Calculated properties

| formula | space group | case | functional | remark | result |
|---|---|---|---|---|---|
| 16-formula-unit rock-salt MgO cell with 1 Ge on the Mg sublattice and 1 empty Mg site | - | lowest arrangement found, stress-free, space group I4/mmm, pseudocubic axes a ≤ b ≤ c, single domain at 0 K and fixed strain | r2SCAN+rVV10 with PBEsol's Born charges and ε∞ | not checked against measurements; r2SCAN+rVV10 misses the rise in permittivity seen in real (Be,Mg)O films | effective dielectric constant along the b axis over a ±1 MV/cm field range 10.7; ΔP$_{b}$ from 0 to 1 MV/cm (E ∥ b) 0.86 μC/cm²; volumetric capacitive energy density at 1 MV cm⁻¹ along b 0.43 J/cm³ |
| ScAl7N8 | Cm | interstitial Cl, an ordered alloy | DD-RSH-CAM | a lower state may be missing; not converged with the cell's size; this method missed its lab check | (−/+) defect level above the top of the valence band 3.68 eV; (−/+) defect level below the bottom of the conduction band 2.33 eV |
| a free-standing (011) film of 8 cation layers cut from polar orthorhombic (Pca21) ZrO2 | - | polar axis c, at -1.5% biaxial strain, bare | r2SCAN on r2SCAN+rVV10 geometries | not checked against measurements; includes the effect of the field from its faces' net charge; it may have no barrier to the lower form; only metastable | slab excess energy over the equally strained bulk, divided by the combined area of both faces 1.844 J m⁻²; energy difference ΔE relative to the undeformed monoclinic (P21/c) bulk crystal 601.1 meV per cation |
| monoclinic HfO2 | P21/c | In on Hf's site next to Si on Hf's site, charge 0, spin 1/2, about C1 symmetry, nucleus: Hf with 7 O at 2.03 to 2.25 Å, 2.22 Å from the atom with the most spin | hybrid DFT (HSE06) | a lower, rearranged state exists; the isotropic part lacks core polarization | isotropic hyperfine coupling constant of ¹⁷⁷Hf -21.9 MHz; ¹⁷⁷Hf dipolar HFC A$_{dip}$ (A∥ = A$_{iso}$ + 2A_dip) 0.68 MHz |
| bixbyite In2O3 | Ia-3 | N on O's site next to Sn on In's site, charge +1, spin 1/2, on the In site with 6 O at a mean 2.18 Å, about C1 symmetry, nucleus: In with 5 O at 2.13 to 2.33 Å and 1 N at 2.22 Å, 2.22 Å from the atom with the most spin | PBEsol on HSE06 geometries | - | ∫(ρ↑ − ρ↓) dV over the atom's Voronoi cell -0.005 electrons |
| amorphous Ga-Zn-O with Ga:Zn = 1:1 | - | O atom (bonded to 1 Ga and 3 Zn; 3.46 Å from the defect) at an O vacancy with one H 2.2 Å away (charge -1; as H on metal; the missing O was bonded to 1 Ga and 3 Zn; the metals nearest to the vacant site are Ga at 1.5 Å, Zn at 1.7 Å, Zn at 1.8 Å, Zn at 2.0 Å and Ga at 3.3 Å) | DFT (r2SCAN) | not checked against measurements; a learned potential made the glass; metals trap two of the electrons; without the cell's charged background, about 0.2 eV higher per unit of positive charge; with the core hole its sign may differ | initial-state contribution to the O 1s binding energy shift from the average over O atoms in the defect-free film 0.19 eV; change in the atom's initial-state O 1s binding energy on introducing the defect 0.04 eV |
| a single Co adatom on Rh(111) under 3% of biaxial compression | - | - | r2SCAN+rVV10 | not checked against measurements; the slab's magnetism may be an artefact | minimum activation energy for surface diffusion by hopping 0.114 eV |
| wurtzite GaN | P63mc | Pb on Ga's site, charge -1, no free-carrier scattering, 1e20 defects/cm³ | r2SCAN + T-matrix and Boltzmann transport | this method missed its lab check on dopants that give free carriers; the defect's scattering is probably a little low | average phonon-defect scattering rate at 1 THz 0.60 ns⁻¹; average phonon-defect scattering rate at 1.5 THz 7.7 ns⁻¹; average phonon-defect scattering rate at 2 THz 260 ns⁻¹; average phonon-defect scattering rate at 3 THz 61 ns⁻¹; average phonon-defect scattering rate at 4 THz 63 ns⁻¹; average phonon-defect scattering rate at 6 THz 76 ns⁻¹ |
| Si | Fd-3m | Tl on Si's site at the perfect screw dislocation, Burgers vector 1/2⟨110⟩, line along ⟨110⟩, core structure: glide set, reconstructed with a double period, one defect per 15.4 Å of line | dielectric-dependent r2SCAN hybrid on r2SCAN geometries | the same calculation in r2SCAN missed its lab check | E$_{b}$ to the dislocation (q = -1, E$_{b}$ > 0 attractive) 0.56 eV |
| diamond (carbon) | - | point defect Pt$_{\mathrm{C}}$, in its lowest form at each charge | hybrid DFT (HSE06) | - | one third of the trace of the isotropic elastic dipole tensor, Tr(P)/3, in the -1 charge state with the Fermi energy at the valence-band edge (positive if the defect expands the lattice) 44.1 eV |
| cubic zinc sulfide | - | point defect Ni$_{\mathrm{Zn}}$, net spin 2 μB at charge 0 and 1 μB at charge -1 | DFT (r2SCAN) | such values missed their lab check | emission linewidth at 0 K for electron capture by the 0 charge state 0.19 eV; emission linewidth at 0 K for hole capture by the -1 charge state 0.19 eV |
| bare siloxane-terminated α-quartz SiO$_{2}$(0001) | - | reaction SiH2(NEt2)2 → SiH2(NEt2)* + NEt2* (dissociative adsorption), 1.44 nm² cell | HSE06-D3(BJ)//r2SCAN+rVV10 | r2SCAN+rVV10 missed its lab check on barriers; another bond may react more easily; may be largely strain; the saddle may be that of another motion | activation energy of the backward reaction 0.02 eV |
| O vacancy with 2 H atoms added near the interface between Al$_{2}$SiO$_{5}$ and GaN(0001) | - | 0.8 Å into the amorphous Al2SiO5 from interface 1, the Ga face, (0001), of GaN against Al2SiO5 | hybrid DFT (HSE06) | one site in one model; shallow levels aren't counted; the passivant doesn't stay bonded at the defect; its depth differs with its charge | equilibrium trap charge state with the Fermi level at E$_{v}$ of GaN 4 e; q (E$_{F}$ at GaN CBM) 2 e |
| one W atom adsorbed on Ru(0001) containing 25 at.% W in the topmost layer | - | - | r2SCAN+rVV10 | this method missed its lab check on metal adatoms; the added element's arrangement is assumed | E$_{ads}$ (vs. isolated atom, negative = bound) -7.015 eV |
| wurtzite Al$_{0.67}$Sc$_{0.33}$N(0001) capacitor with Ru(0001) electrodes under short-circuit boundary conditions | - | 8 cation planes thick, ordered alloy with zigzag chains of the rarer cation, hcp Ru strained to fit the film, abrupt single-domain model, with 1 N added for each outermost cation at its top interface, polarized away from the top interface | PBEsol on r2SCAN+rVV10 geometries | not checked against measurements; includes any change in the interface's reconstruction | energy relative to the stoichiometric interface (N$_{2}$ reference at 0 K, uncorrected) 0.45 eV per N added |
| ScAl | Pm-3m | point defect Mg$_{\mathrm{Sc}}$, rich limits set by the pure elements or spontaneous vacancies, ignoring other compounds | optB86b-vdW on r2SCAN geometries | not checked against measurements | Mg impurity formation energy in the Sc-rich limit, referenced to bulk Mg 0.87 eV; Mg impurity formation energy in the Al-rich limit, referenced to bulk Mg -0.08 eV |
| Ga$_{2}$O$_{3}$(010) (β phase, clean surface) | - | band of the rock of CH3 bonded to N (the 3rd highest in wavenumber of 3 such; 2 modes per cell) at the reacting site after the step SiMe3(NMe2) → SiMe3* + NMe2*, 1.4 nm² cell | rev-vdW-DF2 | not checked against measurements; the product may have lower forms | IR intensity per cell from the dynamic dipole normal to the surface 0.1 km/mol |
| amorphous In-Ga-Zn oxide (In:Ga:Zn = 5:1:6) | - | O atom (of a hydroxyl; neighbours Zn at 2.03 Å (which has 4 O), In at 2.28 Å (5 O), In at 2.28 Å (5 O); H at 0.986 Å; 0.99 Å from the defect) at an O vacancy holding two H (charge 0; as one H on metal and a hydroxyl; the missing O was bonded to 2 In and 1 Ga; nearest metals Ga at 1.9 Å, In at 2.3 Å, In at 2.5 Å, Zn at 3.2 Å and Zn at 3.8 Å) | HSE06 on r2SCAN geometries | such values missed their lab check; a learned potential made the glass; it may ionize in a larger cell | nuclear quadrupole coupling constant C_Q of ¹⁷O -4.91 MHz; asymmetry η$_{Q}$ of the quadrupole coupling tensor 0.20 |
| glassy Y$_{2}$Si$_{2}$O$_{7}$ | - | one Ar atom, at one cell's lowest site, centred 2.44 Å from the nearest atom of the undisturbed glass, closest contact Ar to O 2.68 Å | rev-vdW-DF2 on r2SCAN+rVV10 geometries | not checked against measurements; a learned potential made the glass | energy of solution from the gas phase (negative if energetically favourable) 0.70 eV |
| In-Ga-Zn oxide (amorphous, 2:3:1 metal atomic ratio) | - | Ga atom (neighbours O at 1.82, 1.86, 1.88 and 1.91 Å; nearest metal Zn at 2.98 Å; 2.56 Å from the defect) at interstitial H (charge +1; as a hydroxyl; nearest metals Ga at 2.4 Å, Ga at 2.5 Å, Ga at 2.6 Å, In at 2.8 Å and Zn at 2.8 Å) | HSE06 ΔSCF on r2SCAN geometries | not checked against measurements; a learned potential made the glass; without the cell's charged background, about 0.2 eV higher per unit of positive charge | XPS chemical shift ΔE$_{b}$ of the Ga 2p level relative to its mean in the defect-free film 0.27 eV |
| cleavage of RuCl2(CO)3* into RuCl(CO)3* and Cl* on CsCl-structured RuSi(110) with Ru/Si termination and 4.1 preadsorbed I per nm² | - | 0.97 nm² cell | rev-vdW-DF2 | this method missed its lab check on clean surfaces' barriers | E$_{a}$ from the adsorbed reactant 0.84 eV |
| Pca2₁ HfO$_{2}$ with 6.25% La on cation sites, compensated by vacancies on 1.56% of O sites | - | (111) film at +1% biaxial strain, one quasi-random Hf30La2O63 cell, lowest unconstrained path found for polarization reversal in 32 formula units | HSE06 on r2SCAN+rVV10 geometries | - | calculated band gap (at the transition state) 5.28 eV |
| a-Al$_{2}$O$_{3}$ (7.2 OH/nm²) | - | C atom (in a molecule with no bond to the surface; bonded to O and W; one of 6 alike) of intact adsorbed W(CO)6, coverage 0.90 per nm² | HSE06 ΔSCF on r2SCAN+rVV10 geometries | its lab check passed, but had no case like this; one small patch, and a learned potential made the glass; the surface is metastable, as it has a lower form; a bond of the surface opens | binding energy E$_{b}$ of the carbon 1s level with respect to the vacuum level of the surface without adsorbates (calibrated to one measured line) 292.93 eV |
| tetragonal germanium dioxide | - | Ta$_{\mathrm{Ge}}$-V$_{\mathrm{Ge}}$ associate, in the lowest form on its migration path | DFT (r2SCAN) | not checked against measurements | lowest principal value of the defect elastic dipole, q = -3, Fermi energy at the valence-band maximum (expansion positive) 12.2 eV; second-largest principal value of the elastic dipole tensor P$_{ij}$ at q = -3 with the Fermi level at the valence band edge (positive sign for expansion) 23.0 eV; most positive principal value of the elastic dipole tensor for charge state -3, Fermi level pinned at the VBM (positive for an expansive defect) 25.6 eV |